Task: estimate the BEEF-vdW result for Na substituting for Ta (site 3 of 3) in TaSe2 (P-6m2) (1 in 12).
Answer: density of states within about 0.4 eV of the Fermi energy 0.586 states/eV per atom

Q: What does r2SCAN give for tetragonal ordered TiIn0.8Al0.2 (P4/mmm, tetragonal)?
A: The density of states within about 0.2 eV of the Fermi energy is 0.742 states/eV per atom.

Task: estimate the MVS result for substitutional Zn on the Al site in orthorhombic InGaAlSb3 (Amm2, orthorhombic) (substitution level 1/4).
Answer: density of states within about 0.4 eV of the Fermi energy 0.267 states/eV per atom

Q: What does SevenNet-l3i5 (machine-learned potential) give for substitutional Sb on the Se site (site 1 of 2) in orthorhombic Cu3PS2Se2 (Pmn21, orthorhombic) (substitution level 1/8)?
A: The substitutional energy is 0.6 eV.

Task: estimate the PBEsol result for the (10-11) surface of Ti7Co6 (R-3m) (12.5 Å film).
Answer: E_surf 2.8 J m⁻²

Q: What does HISS give for orthorhombic Ca3FeN3 (Cmcm, orthorhombic)?
A: The magnetic moment per atom is 0.4 Bohr magnetons per atom.

Q: What does r2SCAN give for rhombohedral Cs3KTa3BiO12 (R-3m, rhombohedral)?
A: The atomic volume is 14 Å³/atom.

Task: estimate the GAM result for CdHgZn2Te3Se (Pm).
Answer: atomic volume 33 Å³/atom

Q: What does r2SCAN give for neutral antisite Mg on the Al sublattice in orthorhombic MgY3Pd2CuAl2 (Amm2, orthorhombic) (periodic cell with 36 atoms)?
A: The average outward displacement of the defect's nearest neighbors is 0.055 Å and the maximum host-atom displacement is 0.092 Å.

Q: What does r2SCAN give for hexagonal Zr2VCo3 (10-10) (P63/mmc, hexagonal) (4.3 Å thick) (remark: doubtful)?
A: The E_surf is 2.3 J m⁻².

Q: What does HSE06 give for neutral antisite K on the Rb sublattice in rhombohedral Rb2KAg3Sb2 (R-3m, rhombohedral) (periodic cell with 32 atoms)?
A: The computed max. energy gap near E_F is 1.840 eV and the computed occupied-unoccupied gap is 1.840 eV.

Q: What does r2SCAN give for a neutral missing Hf atom in tetragonal HfPd2In (P4/mmm, tetragonal) (periodic cell with 32 atoms)?
A: The density of states within about 0.4 eV of the Fermi energy is 0.486 states/eV per atom.

Task: estimate the HSE06 result for Na2NiCrF7 (Imma).
Answer: computed E_gap 5.1 eV

Task: estimate the r2SCAN+rVV10 result for triclinic Mg4NiB15 (P1, triclinic) (widely separated impurity pair).
Answer: computed occupied-unoccupied gap 0.000 eV

Task: estimate the mBEEF result for Au4Ag3Bi (Pmma) (remark: doubtful).
Answer: density of states within about 0.4 eV of the Fermi energy 0.266 states/eV per atom

Q: What does WC give for orthorhombic MnCr2WO8 (Cmmm, orthorhombic) (remark: not the ground state)?
A: The magnetic moment per atom is 0.7 Bohr magnetons per atom.

Task: estimate the PET-OMat-S (machine-learned potential) result for tetragonal AgCuAlInTe4 (I-4, tetragonal).
Answer: Θ_D (elastic) 185.3 K

Q: What does HISS give for orthorhombic CsRbPdSe2 (100) (Imm2, orthorhombic) (3.8 Å thick)?
A: The IP is 4.2 eV.

Q: What does r2SCAN give for monoclinic SrRh2As2 (001) (P21/c, monoclinic) (4.2 Å thick)?
A: The E_surf is 1.0 J m⁻².

Task: estimate the PBEsol result for hexagonal Y3Pt2Ag3 (P-62m, hexagonal).
Answer: atomic volume 21 Å³/atom

Task: estimate the HSE06 result for substitutional Pb on the Si site in chalcopyrite zinc silicon diphosphide (substitution level 1/8) (remark: doubtful: it includes the strain energy of another functional's geometry).
Answer: substitutional energy 1.8 eV

Task: estimate the HSE06 result for substitutional Al on the Pt site in monoclinic Ca3Pt2Ga4 (C2/m, monoclinic) (substitution level 1/6).
Answer: substitutional energy 1.8 eV

Q: What does GW (G0W0 from r2SCAN) give for a neutral O vacancy (site 2 of 5) in CrPO5 (Cc) (28-atom cell) (remark: doubtful)?
A: The computed max. energy gap near E_F is 1.671 eV.

Q: What does PBEsol give for tetragonal PuOF (plutonium(III) oxyfluoride) (P4/nmm, tetragonal)?
A: The elastic stiffness c44 is 38.32 GPa, the ν_H is 0.343, the polycrystalline longitudinal sound velocity is 4.237 km s⁻¹, the polycrystalline transverse sound velocity is 2.073 km s⁻¹ and the Θ_D (elastic) is 285.1 K.

Task: estimate the HSE06 result for tetragonal strontium cobalt tungstate (100) (11.0 Å thick) (remark: not the ground state; doubtful: this k-mesh is coarse for a metal).
Answer: E_vac − E_CBM 3.4 eV

Task: estimate the rSCAN result for substitutional Ga on the Al site in fluorite-type gold dialuminide (substitution level 1/16).
Answer: density of states within about 0.4 eV of the Fermi energy 0.283 states/eV per atom

Q: What does PBEsol give for A15 V3Au (Pm-3n, cubic)?
A: The density of states within about 0.4 eV of the Fermi energy is 1.395 states/eV per atom.

Q: What does PBEsol give for tetragonal YZr4Ru5 (101) (P4/mmm, tetragonal) (9.6 Å thick)?
A: The E_surf is 2.6 J m⁻².

Task: estimate the LDA result for monoclinic Pd3Au3InSb (Pm, monoclinic).
Answer: atomic volume 17 Å³/atom

Q: What does r2SCAN give for a (110)-oriented film of NiCu4 (film thickness ~8 Å, {210}-oriented with respect to the parent cubic axes, Ir in place of the outermost Cu)?
A: The magnetic moment per atom is 0.4 Bohr magnetons per atom.

Q: What does TM give for monoclinic Ag2In3 (110) (C2/m, monoclinic) (9.0 Å thick) (remark: doubtful: it includes the strain energy of another functional's geometry)?
A: The E_surf is 0.8 J m⁻².

Q: What does r2SCAN give for N substituting for O in VOF2 (Pnn2) (1 in 8)?
A: The lattice parameter a is 5.343 Å, the b is 7.371 Å, the c-axis length is 5.154 Å, the mean nearest-neighbor distance d_NN of the dopant site is 1.557 Å and the atomic volume change ΔΩ/Ω_0 is -1.366 %.